Computed values

Task: estimate the CHGNet 0.3.0 (machine-learned potential) result for W2MoO9 [P-3m1] (+1.6% uniaxial strain along [0001]).
Answer: mean atomic volume 14.4 Å^3/atom

Task: estimate the PBE result for cubic lanthanum dihydride.
Answer: electronic DOS in a window of about ±0.2 eV centered on the Fermi energy 0.288 states/eV per atom and mean Fermi speed 5.542 10⁵ m/s

Task: estimate the PBE+U result for orthorhombic FeRb2Ge2O6 [C222_1, No. 20].
Answer: computed E_CBM − E_VBM over the mesh k-points only (may exceed the true Eg, taken as 0 if below 0.1 eV) 1.79 eV

Q: What does PBEsol give for orthorhombic Al9TiTa2 [Fmmm, No. 69]?
A: The E_form is -0.35 eV atom⁻¹.

Task: estimate the r2SCAN result for hexagonal InLiC12 [P6/mmm, No. 191] (remark: doubtful: it relaxed to a cell whose proportions differ from the given one's by over 8%).
Answer: E_form -0.03 eV atom⁻¹

Task: estimate the PET-OMat-S (machine-learned potential) result for tetragonal Pt4Mn [I4/mmm, No. 139].
Answer: E_form -0.20 eV atom⁻¹

Q: What does r2SCAN give for orthorhombic S (elemental sulfur) [Pnnm, No. 58] (remark: doubtful: it includes the strain energy of another functional's geometry)?
A: The energy difference ΔE with respect to the R-3 phase is -40.91 meV per atom.

Task: estimate the PBE result for Hf2SnO6 [Immm].
Answer: mean atomic volume 11.1 Å^3/atom

Task: estimate the GFN1-xTB (tight binding) result for monoclinic GeSi3 [P2/m, No. 10].
Answer: mean atomic volume 22.6 Å^3/atom

Task: estimate the PBEsol result for trigonal NaK2Cl3 [P-3m1, No. 164] (biaxially strained by +1.5% in the (0001) plane).
Answer: elastic strain energy 0.889 meV per atom and mean in-plane stress (negative in compression) 0.432 GPa

Q: What does SCAN give for trigonal VWHfC3 [P-3m1, No. 164] (at p = 10 GPa)?
A: The computed electronic band gap is 0.00 eV.

Q: What does rev-vdW-DF2 give for GaAlBSb3 [Cm]?
A: The mean first-shell distance at the Sb site is 2.531 Å.

Q: What does r2SCAN+rVV10 give for rhombohedral GeCr2SiSe6 [R3, No. 146]?
A: The mean atomic volume is 22.3 Å^3/atom.

Q: What does PBEsol give for rhombohedral Zn4CdS4Se [R3m, No. 160] (-3.6% [11-20] uniaxial strain)?
A: The computed direct band gap is 1.198 eV.

Q: What does PET-MAD-S 1.6 (machine-learned potential) give for In5ScN6 [Cm]?
A: The mean atomic volume is 15.4 Å^3/atom.

Q: What does revPBE+D3(BJ) give for rhombohedral LaLuO3 (lanthanum lutetium oxide) [R-3c, No. 167] (at p = 8 GPa)?
A: The hole effective mass (harmonic mean over directions) is 0.950 mₑ.